Computed values

orthorhombic Be3 Mg1 S3 Se1 (Pmm2) (with the lattice vectors of CdBe₃S₃Se) was studied in DFT-r2SCAN, where its bulk modulus equals 73 GPa.